Simulation summary

formula & space group & functional & mean free path of electrons at 300 K in r2SCAN [nm] \\
\hline
PtLa$_{2}$Si$_{3}$ & P6/mmm, no. 191 & phonons alone in r²SCAN, at 300 K & 3.9 \\